First-principles data

crystal; symmetry; system; theory; remark; k_stretch(P–Al) for the nearest Al [eV/Å²]; k_stretch(P–Al) for the 2nd closest Al atom to P [eV/Å²]; P–Al stretching force constant for the 3rd nearest Al atom [eV/Å²]; P–Al stretching force constant for the 4th nearest Al atom [eV/Å²]
wurtzite AlN; P63mc; P on N's site, charge +1, 1 unpaired electron; PBEsol; sensitive to a small gap between the defect's levels; 10.7; 9.8; 7.5; 8.8